Simulation summary

Calculations on Sn<sub>3</sub>As<sub>4</sub> (P-43m, No. 215) with PBE yield a volume of 28.9 Å³/atom.

With PBE0@PBE, we obtain for SiCO<sub>4</sub> (P2<sub>1</sub>, No. 4) (ε<sub>biax</sub> = +0.8% in the (010) plane) a computed direct gap E<sub>g</sub>,dir of 9.387 eV.

With r²SCAN+D3(BJ), we obtain for ZnSiN2 (P-6m2) an incompressibility of 217 GPa.

Calculations on Zn<sub>3</sub>Al<sub>2</sub>Ge<sub>3</sub>N<sub>8</sub> (Pm, No. 6) (under uniaxial strain of -0.8% in the [100] direction) with PBEsol yield an electronic density of states near the Fermi level (within about 0.4 eV) of 0.144 states/eV per atom, an E<sub>strain</sub> of 0.470 meV atom⁻¹ and a stress along the uniaxial loading direction (positive for tension) of -1.446 GPa.